Calculated properties

| crystal | space group | case | method | remark | result |
|---|---|---|---|---|---|
| wurtzite AlN | P6₃mc | vacancy-oxygen pair (V_{Al}–O_{N}), in its lowest form at each charge | r2SCAN | not checked against measurements | P_min (q = -2, E_F at VBM), lowest principal value of the elastic dipole tensor P_ij (P > 0 for expansion) -10.6 eV; median eigenvalue of P_ij for q = -2 and E_F = E_v (positive = lattice expansion) 12.3 eV; elastic dipole tensor, max. principal value (q = -2, E_F at VBM, > 0 for expansion) 14.1 eV |
| Cl substituting for Al at the metastable form of the coincidence interface of RuAl(110) with O-terminated α-quartz SiO2(0001) | - | substituting for Al 0.7 Å from the interface plane, one solute atom per 1.26 nm², matched at 10:6 surface cells, rotated by 0°, SiO2 strained by 1.1% and -1% | r2SCAN | not checked against measurements; an idealized interface, with no sites tried inside the SiO2; the partner has distorted; the clean interface may be only metastable; may not be fully relaxed; the host has moments that may be an artifact; the interface was relaxed in a higher electronic state; the solute relaxes over 1 Å off that site | E_seg vs. substitutional solute in bulk RuAl (E_seg < 0: segregation favored) -3.46 eV |
| Si(OEt)4 adsorbed on a free monolayer of h-BN | - | coverage 0.74 per nm², intact | r2SCAN+rVV10 | - | E_def(surface) 0.01 eV; adsorbate distortion energy 0.09 eV; adsorbate-surface interaction energy relative to the deformed fragments -0.80 eV; nonlocal dispersion contribution to the adsorption energy -0.52 eV |
| gas-phase reaction Bi(vinyl)3 → Bi(vinyl)2 + vinyl | - | - | ωB97M-V//PBE0-D3(BJ) | not checked against measurements | bond dissociation enthalpy (BDE) at 298 K 234.1 kJ mol⁻¹; Gibbs energy change on reaction at 298 K and 1 bar 179 kJ mol⁻¹; Gibbs energy change on reaction at 500 K and 1 bar 142 kJ mol⁻¹; Gibbs energy change on reaction at 700 K and 1 bar 105 kJ mol⁻¹ |
| the reaction NH3* + O* → NH2* + OH* on Al/Rh-terminated RhAl(110) | - | - | harmonic transition-state theory on RPBE//rev-vdW-DF2 | - | log10 k_fwd (s⁻¹ per site, unit coverages) at 200 °C 4.2; log10 k_fwd (s⁻¹ per site, unit coverages) at 300 °C 5.5; log10 k_fwd (s⁻¹ per site, unit coverages) at 400 °C 6.5; log10 k_b (s⁻¹ per site, unit coverages) at 300 °C 9.3 |
| gas-phase dissociation Ir(MeCp)(chd)⁺ → Ir(chd) + MeCp⁺ | - | chd: 1,3-cyclohexadiene | ωB97M-V//ωB97X-D3(BJ) | not checked against measurements; a ground state's spin is unsure | dissociation energy at 0 K 6.93 eV |
| pristine Cu(111) | - | reaction AlMe2(OiPr) → AlMe(OiPr)* + Me* (AlMe2(OiPr) = isopropoxodimethylaluminium) at a full inhibitor layer of butanethiol (bound by BuSH → C4H9S* + ½ H2; 6.1 per nm²), 1.48 nm² cell, gas at 10 Pa | transition-state theory on optB88-vdW//r2SCAN+rVV10 | not checked against measurements; from a constrained structure, not a true saddle; the inhibitors move aside, over an unknown barrier; with estimated vibrations | log10(k/s⁻¹) from the adsorbed state at 250 °C -34.3 |
| α-quartz SiO2(0001) with 9.7 geminal silanols per nm² | - | etch step (*O)2Si(OH)2 + HF(g) + H2O(g) → (*O)SiF(OH)2 + *OH + H2O(g) (HF breaking the Si-O back bond, with H2O as the proton's relay), 1.44 nm² cell | transition-state theory on HSE06-D3(BJ)//r2SCAN+rVV10 | r2SCAN+rVV10 missed its lab check on barriers; the products lie above the transition state | base-10 logarithm of the forward rate constant in s⁻¹ at 25 °C, with the adsorbed state as the initial state -15.9; base-10 logarithm of the forward rate constant in s⁻¹ at 250 °C, with the adsorbed state as the initial state -4.3; base-10 logarithm of the forward rate constant in s⁻¹ at 600 °C, with the adsorbed state as the initial state 1.8 |
| reaction MoHCp(CO)3* → MoCp(CO)3* + H* on Mo(110) | - | - | RPBE//rev-vdW-DF2 | it probably has a faster way to split | forward activation barrier from the adsorbed reactant 0.01 eV; apparent activation barrier, referenced to the gas-phase reactant -2.88 eV |
| a free-standing (011) film of 8 cation layers cut from monoclinic (P21/c) HfO2 | - | with 1 HCl taken up on each face per 37 Å² cell | r2SCAN on r2SCAN+rVV10 geometries | not checked against measurements | surface energy (mean of both faces, relative to the crystal and free HCl at 0 K) 0.53 J/m²; formation energy relative to monoclinic P21/c bulk and gas-phase HCl at 0 K 154.3 meV per cation; adsorption energy per HCl relative to the bare film (negative if favorable) -2.841 eV |
| In-Ga-Zn oxide (amorphous, 5:1:6 metal atomic ratio) | - | O atom (neighbours Zn at 2.12 Å (which has 4 O), In at 2.13 Å (5 O), In at 2.16 Å (5 O), Zn at 2.17 Å (5 O); 2.27 Å from the defect) at an O vacancy (charge +2; the missing O was bonded to 1 In and 3 Zn; nearest metals Zn at 2.0 Å, In at 2.3 Å, Zn at 2.4 Å, Zn at 2.5 Å and In at 3.6 Å) | HSE06 on r2SCAN geometries | such values missed their lab check; a learned potential made the glass | ¹⁷O QCC (C_Q) -2.84 MHz; electric-field-gradient (EFG) asymmetry η 0.47 |
| non-crystalline In-Zn oxide of metal composition In:Zn = 1:3 | - | O atom (neighbours Zn at 1.97 Å (which has 5 O), Zn at 2.00 Å (4 O), In at 2.13 Å (5 O), In at 2.16 Å (6 O); 2.56 Å from the defect) at interstitial H (charge -1; as H on metal; nearest metals In at 2.0 Å, In at 2.1 Å, Zn at 2.4 Å, Zn at 2.6 Å and Zn at 2.7 Å) | HSE06 on r2SCAN geometries | such values missed their lab check; a learned potential made the glass; usually not the lowest form at this charge | ¹⁷O QCC (C_Q) -0.80 MHz; electric-field-gradient (EFG) asymmetry η 0.52 |